1. ScPd$_2$Cu (Fmmm): BEEF-vdW computed band gap 0.0 eV
2. Cd$_2$Si$_2$PAs$_3$ (C2): vdW-DF3-opt2 hole mass (harmonic mean over directions) 0.122 m_e
3. ZnAs$_2$ (P4$_3$2$_1$2): r2SCAN lattice constant a 5.379 Å, lattice constant c 19.34 Å
4. Sn2Ge5Si9 (P1), neutral Si vacancy (site 4 of 9), 32-atom cell: TPSS computed gap between filled and empty levels 0.000 eV
5. L10 AuCu, Ag$_{\mathrm{Au}}$ defect, site fraction 1/16: TASK density of states within about 0.4 eV of the Fermi level 0.243 states/eV per atom
6. RuAsSe (P2$_1$): PET-OMat-S (machine-learned potential) bulk modulus 134 GPa
7. Sc$_{10}$Ge$_4$N$_3$ (I4/mmm), V$_{\mathrm{Ge}}^{0}$ defect (12-fold site), 34-atom supercell, referenced to the pure elements: PET-OMat-S (machine-learned potential) formation energy 3.3 eV
8. RbGaF$_3$ (P-1): WC (remark: doubtful: it includes the strain energy of another functional's geometry) formation energy -2.6 eV/atom